Computed values

Formula  Space group  Functional  Result
Ca₄CuAuN₂  Amm2, orthorhombic  r2SCAN  average volume of calcium atoms by Bader partitioning 13.9 Å^3; average volume of copper atoms by Bader partitioning 26.0 Å^3; average volume of gold atoms by Bader partitioning 32.5 Å^3; average volume of nitrogen atoms by Bader partitioning 20.5 Å^3
Ca₂Ni₁₂Cu₅  R3̄m, rhombohedral  r2SCAN  average volume of calcium atoms by Bader partitioning 12.2 Å^3; average volume of nickel atoms by Bader partitioning 13.0 Å^3; average volume of copper atoms by Bader partitioning 11.7 Å^3